First-principles data

With r2SCAN, we obtain for bromine replacing sulfur (Br_S) in pyrite-type CdS2 (on 1 of 16 sublattice sites) a largest spin moment on one atom of 0.452 μB.
With PBEsol, we obtain for a neutral missing rubidium atom (V_Rb) in Cs2Rb in Fmmm (27-atom supercell) a density of states within about 0.4 eV of the Fermi level of 1.086 states/eV per atom.
Calculations on neutral interstitial aluminum (Al_i) in Mg2AlIn in P2/m (32-atom supercell, referenced to the pure elements) with PET-OMat-S (machine-learned potential) yield a formation energy of 0.9 eV.
With PBEsol, we obtain for K3SbO4 in P2/c a mean distance from K to its 2 nearest neighbours of 2.580 Å.
Calculations on Na substituting for Pb in PbF2 in Fm-3m (1 in 8) with LDA (remark: doubtful) yield a net spin moment of the cell of 0.001 μB and a largest spin moment on one atom of 0.000 μB.
Calculations on In3Se2S in Cm with PBE+D3(BJ) yield an electron effective mass of 0.09 electron masses.
With PBE+D3(BJ), we obtain for tin replacing aluminum (Sn_Al) (site 2 of 5) in CuAl7 in P2/m (on 1 of 28 sublattice sites) a density of states within about 0.4 eV of the Fermi level of 0.397 states/eV per atom.
Calculations on ferroelectric LN (11-20) (film 5.1 angstroms in thickness) with r2SCAN yield a surface energy of 1.0 J/m².